## missing O atom at the (010) 180° domain wall of ferroelectric orthorhombic Hf0.5Zr0.5O2 (space group Pca2₁), tetragonal pattern: kept, polar layers: in register, cation order: alternating planes along c, defect charge: +2, position in nonpolar parent cell: (0.25, 0.25, 0.25), O site coordination: 4, wall area per defect: 53 Å²
HSE06 on r²SCAN+rVV10 geometries results
remark: not checked against measurements; uncorrected for its images' field, which can attract the wall
magnitude of ΔE between the domains on either side of the wall: 0.052 eV